Simulation summary

crystal, symmetry, case, method, remark, result
potassium stannate (K2SnO3), Pnma, -, perturbation theory (r²SCAN), -, clamped-ion permittivity ε_∞ used for AMSET transport calculations 3.0
CaBe2As2, P-3m1, -, r2SCAN meta-GGA, -, shear modulus 55 GPa; modulus of elasticity 132 GPa
CeNiAl, P-62m, -, "r²SCAN, harmonic", -, "max. phonon freq. (r2SCAN) 343 cm^-1; ω_min at cell-doubling q-points (r2SCAN, negative if imaginary) 61 cm^-1; upper edge divided by lower edge of the lowest-frequency gap in the r2SCAN phonon spectrum (set to 1 without a gap) 1.1; single-axis r.m.s. atomic displacement √⟨u²⟩ of Ni at T = 0 K (r2SCAN meta-GGA) 0.0485 angstrom; r2SCAN Ni-projected mean phonon frequency ⟨ω⟩ 133 cm^-1; mean force constant of Ni (r2SCAN) 66 N/m"
SrFe2OS2, Pmmn, temperature: 300, Boltzmann equation in the hybrid HSE06, without scattering by spins, "HSE06-BTE ⟨κ_l⟩ at room temperature 2.91 W/(m K); HSE06 Boltzmann-transport lattice thermal conductivity κ_l along the poorest-conducting direction at room temperature 2.28 W/(m K); lattice thermal conductivity anisotropy ratio κ_max/κ_min at room temperature (BTE, HSE06) 1.52"
Li2ZnSiTe4, I-42m, -, "r²SCAN+rVV10, averaged at 300 K", -, mean hole effective mass m_h* 0.92 mₑ
AgCdF3, Pnma, element: Cd, r²SCAN-L, -, mean absolute chemical shielding of ¹¹³Cd 3972 ppm; site-to-site variation in ¹¹³Cd isotropic magnetic shielding 0 ppm
Ba3Co2O9, R-3c, -, HSE06 hybrid DFT, -, computed minimum direct band gap 1.83 eV; computed E_g^SOC 1.83 eV
Fe4Pd5(301) surface, I4/mmm, -, r2SCAN meta-GGA, -, work function φ 4.70 eV
chalcopyrite zinc silicon phosphide, I-42d, -, HSE06 hybrid DFT, -, HSE06 hole complexity factor 1.1; hole mass m_h along the lowest-mass direction with the HSE06 hybrid functional 0.42 mₑ; m_h* in the heaviest direction (HSE06) 0.50 mₑ; HSE06 minimum direct VB1–VB2 splitting near the VBM 0.07 eV; assured p-type complexity factor at the HSE06 level 1.1; assured hole DOS mass m_dh calculated with the HSE06 hybrid functional 0.51 mₑ
Sc2RhAl, P4/mmm, -, isotropic Eliashberg theory in r²SCAN, -, "isotropic Eliashberg T_c (r2SCAN, SOC-corrected where applicable) 1.6 K"
Li3Cu2Al3, R3m, -, r2SCAN meta-GGA, -, shear modulus 56 GPa; modulus of elasticity 135 GPa
ZrSnO3, R-3, -, "strained cells' levels (r²SCAN, without spin-orbit coupling)", -, DP constant for holes 1.9 eV
Y3Se2, R-3m, -, r²SCAN+rVV10, -, ρ 5.37 g/cm^3; energy above the convex hull of competing phases -7 meV atom⁻¹; E_coh per atom 5.33 eV per atom; D(E_F) 0.49 per eV per atom
Sc4Ni3Al16, P4/mmm, -, r2SCAN meta-GGA, -, mean interband contribution to Im ε between 800 and 2500 nm 35.6; average C_abs/V of a small sphere in water (λ = 700–1350 nm) 4.4 μm² per μm³; average C_abs/V of a small sphere in water (λ = 400–700 nm) 11.6 μm² per μm³
Na2Bi4O7(11-1) surface, C2/c, -, r2SCAN meta-GGA, -, surface energy per unit area 0.33 J m⁻²
TaIr8(411) surface, I4/mmm, -, r2SCAN meta-GGA, -, surface energy per unit area 2.86 J m⁻²
Ba8In2Ga, C2/m, "gap: HSE06, wavelength: 193, period: 100, width: 30, height: 150", "Meep, on PBEsol", -, WGP extinction ratio at 193 nm -2.9 dB; transmittance of the wire-grid polariser at a wavelength of 193 nm 10 %
Hf3InN, Cmcm, -, "the Boltzmann equation for a metal (r²SCAN, scaled by Ziman's formula, with PBEsol's spin-orbit correction)", -, "ρ_ph(77 K) from Ziman's formula (r2SCAN, with any SOC correction) 5.48 micro-ohm cm"
NaSr3RuO6, R-3c, -, r2SCAN meta-GGA, -, formation energy from the elements -2.43 eV per atom
Ga5As3S3, Cm, "temperature: 300, grain: 20", r²SCAN+rVV10, -, lattice contribution to the c-axis thermal conductivity at room temperature from Boltzmann transport theory at the r2SCAN level 13.78 W/(m K)
ZnBe2Te3, Cc, -, "Kwant, on bands from HSE06 with spin-orbit coupling", "or more, for an indirect gap, without phonons", tunnelling resistance at zero bias 5 log₁₀ of Ω cm²
CdInAsS(01-15) surface, R3m, -, r2SCAN meta-GGA, may be polar, surface energy per unit area 0.72 J m⁻²
Hf2NbSi2, P4/mbm, -, r2SCAN meta-GGA, -, formation energy from the elements -0.86 eV per atom
Na2PtO2, Immm, -, r2SCAN meta-GGA, -, "phonon thermal conductivity κ_ph in the direction where it is highest, from the Boltzmann equation with r2SCAN at room temperature 47.49 W/(m K)"
CuCdAlTe3, Cm, -, r2SCAN meta-GGA, -, bulk modulus B_0 49 GPa
Ca9Pb3O2(11-20) surface, P-3m1, -, r2SCAN meta-GGA, -, surface energy per unit area 0.79 J m⁻²
Ca2Ge7O16, P-4b2, -, r2SCAN meta-GGA, -, bulk modulus B_0 124 GPa
Hf4CN3, R-3m, -, "r²SCAN, with independent particles", -, imaginary refractive index k of the film at 365 nm 0.78; real part of the film's complex refractive index at 365 nm 1.62
Nb4H3Se2S6, P-6m2, -, r²SCAN+rVV10, -, ρ 4.83 g/cm^3; energy above the convex hull of competing phases 6 meV atom⁻¹; E_coh per atom 4.86 eV per atom; D(E_F) 0.15 per eV per atom
RuRh8, I4/mmm, -, r²SCAN with the coupling to phonons, -, "linear specific heat coefficient γ_el (r2SCAN, incl. any SOC correction) 27.32 mJ/(mol K²)"
Zr2RuGa3, Pm, -, anisotropic Eliashberg theory in r²SCAN, -, "T_c (anisotropic Eliashberg, r2SCAN) 5.9 K"
Bi3SbS6, P2_1/m, -, r²SCAN+rVV10, -, bulk modulus B_0 34 GPa